Simulation summary

formula; symmetry; theory; result
CsCaVS4; P21/m; r²SCAN+rVV10; "V_zz(Cs) 5.07 ×10²¹ V/m²; cesium electric field gradient (EFG) asymmetry parameter 0.81; abs(C_Q) for Cs 0.421 MHz; highest-frequency Cs NQR line 0.084 MHz; V_zz(Ca) 2.05 ×10²¹ V/m²; calcium electric field gradient (EFG) asymmetry parameter 0.57"
Cs2PtI2Cl4; I4/mmm; r²SCAN+rVV10; "5p-projected electron count per Cs site in the occupied bands 6.0; centroid of the occupied Cs 5p PDOS (E_VBM = 0) -7.38 eV; 5d-projected electron count per Pt site in the occupied bands 8.4; centroid of the occupied Pt 5d PDOS (E_VBM = 0) -2.91 eV; 5p-projected electron count per I site in the occupied bands 5.1; centroid of the occupied I 5p PDOS (E_VBM = 0) -1.75 eV"